{"compound": "Li4SeSO8", "space_group": "P-1", "method": "SevenNet-0 (machine-learned potential)", "volume [Å³/atom]": 13.0}
{"compound": "ScOs2", "space_group": "P63/mmc", "system": "Hf substituting for Sc, 1 in 12", "method": "r2SCAN+SOC", "remark": "doubtful: it includes the strain energy of another functional's geometry", "substitution energy [eV]": -0.02}
{"compound": "Ga3In3PAs5", "space_group": "R3", "system": "neutral phosphorus-on-indium antisite (P(In)) (site 2 of 3), 24-atom supercell, referenced to the pure elements", "method": "r2SCAN meta-GGA", "remark": "doubtful: it includes the strain energy of another functional's geometry", "formation energy [eV]": 2.22}
{"compound": "Na3LiSb2Nb2O12", "space_group": "R3", "method": "PBE+rVV10L", "remark": "doubtful: it includes the strain energy of another functional's geometry", "energy of mixing from Li2SbNbO6 and Na2SbNbO6 in the R3 structure [meV/atom]": 15.75}
{"compound": "α-CsCl(110)", "system": "t_film = 23.0 Å", "method": "DFT (PBEsol)", "mean distance to the nearest neighbour [Å]": 3.492, "distance between the film's outermost nuclei [Å]": 20.02, "shortest distance between two atoms [Å]": 3.465}
{"compound": "AlAu2", "system": "(001)-oriented film, about 9 Å thick, with indium in place of the outermost gold", "method": "DFT (PBEsol)", "mean distance to the nearest neighbour [Å]": 2.778, "height between the outermost atoms [Å]": 8.146, "distance from a replaced site to the nearest atom of the rest of the film [Å]": 3.103}
{"compound": "MoRh", "space_group": "R-3m", "system": "neutral Rh-on-Mo antisite, under -1% of biaxial strain in the (0001) plane ({111} on the underlying cubic axes), 32-atom cell, Mo-rich", "method": "DFT (PBEsol)", "formation energy [eV]": -0.41}
{"compound": "Ni8PtMn3", "space_group": "P4/mmm", "system": "cobalt-for-nickel substitution (Co(Ni)) (site 2 of 3), 12.5% Co-doped", "method": "DFT (PBE)", "density of states within about 0.4 eV of the Fermi level [states/eV per atom]": 1.085, "spin polarisation near the Fermi level [%]": -4.58, "net spin moment of the cell [μB]": 15.43, "largest spin moment on one atom [μB]": 3.382}
{"compound": "LaTe3", "system": "neutral La vacancy in a sheet, 32-atom cell", "method": "DFT (PBE)", "remark": "doubtful", "work function [eV]": 5.08}
{"compound": "MnCoNi2B2", "space_group": "Fmm2", "method": "DFT (PBEsol)", "volume [Å³/atom]": 8.6}
{"compound": "TaSnSe4", "space_group": "P2/m", "system": "neutral Se vacancy (next to 1 Sn and 2 Ta), 24-atom cell, from the pure elements", "method": "MACE-MPA-0 (machine-learned potential)", "remark": "doubtful: it includes the strain energy of another functional's geometry", "formation energy [eV]": 1.52}
{"compound": "GaAlIn2O6", "space_group": "R3", "method": "DFT (PBEsol)", "formation energy [eV/atom]": -2.05}